NbRhPtZn in I-4m2 by hybrid DFT (HSE06) => density of states within about 0.4 eV of the Fermi energy 0.289 states/eV per atom
triclinic C2 Mo1 Si1 in #1, neutral Si_Mo (site 1 of 3), relative to the pure elements, supercell of 24 atoms by DFT (LDA) (remark: doubtful: it includes the strain energy of another functional's geometry) => defect formation energy 0.5 eV
rhombohedral Co4 Cr1 Fe3 Mn3 Si5 in #160 by PBEsol+DMFT => largest paramagnetic-state d-shell local moment at long times 2.888 μB, largest instantaneous d-shell moment m_inst 3.184 μB
rhombohedral Ge2 Mg2 Rh3 in #166, neutral Mg_Ge, relative to the pure elements, supercell of 28 atoms by r2SCAN-L (remark: doubtful: it includes the strain energy of another functional's geometry) => defect formation energy 0.4 eV
monoclinic Cd2 S1 Te3 Zn2 in #8 by PET-MAD-S 1.6+D3(BJ) (machine-learned potential) => atomic volume 29 Å³/atom
tetragonal Ba3 Rh4 Sn4 in #121, Ga_Sn, substituted fraction x = 1/12 by hybrid DFT (HSE06) (remark: doubtful: it includes the strain energy of another functional's geometry) => substitution energy E_sub 0.3 eV
CsRbTeCl4Br2 in I-4m2 by r2SCAN+SOC => mixing enthalpy with respect to I4/mmm Cs2TeCl4Br2 and I4/mmm Rb2TeCl4Br2 1.585 meV/atom
hexagonal Ge3 N1 Ti5 in #193 by HSE12s (remark: doubtful: the average over energy may be far from the value at the Fermi level itself, and can even change the other way) => density of states within about 0.4 eV of the Fermi energy 0.425 states/eV per atom
tetragonal Al1 Sb4 Sn1 Zr10 in #97, Cd_Sb, doped with 12.5% cadmium by r2SCAN+SOC => density of states within about 0.4 eV of the Fermi energy 0.704 states/eV per atom
trigonal Rh1 Zn15 in #149, neutral H_i, 48-site supercell by r2SCAN+SOC => density of states within about 0.4 eV of the Fermi energy 0.210 states/eV per atom
orthorhombic CaVO3, Bi_Ca, substituted fraction x = 1/8 by HSE12 => largest atomic spin magnetic moment 1.071 μB
trigonal Ba1 Bi1 H1 Mg1 in #156, neutral V_H, 32-site supercell by evGW0@r2SCAN => calculated max. energy gap near EF 0.955 eV, calculated E_gap (HOMO-LUMO) 0.727 eV